Simulation summary

Task: estimate the HSE06@PBE result for the (110) surface of AlN (F-43m) (10.8 Å film).
Answer: calculated band gap E_g 3.88 eV
In experiments on bulk AlN (zinc blende, F-43m), the band gap is 5.34 eV (indirect).

Task: estimate the PBE+D3(BJ) result for theta-Al2O3.
Answer: calculated band gap E_g 4.41 eV
In experiments on Al2O3 (C2/m), the band gap is 7.4 eV (θ).

Q: What does LDA give for a (001)-cut slab of ZrHfO4 (~8 Å thick ({101} of the parent tetragonal lattice), outermost O replaced by Se)?
A: The calculated band gap E_g is 1.45 eV.

Task: estimate the HSE06@PBE result for CdZn3Te3Se (R3m).
Answer: calculated band gap E_g 1.65 eV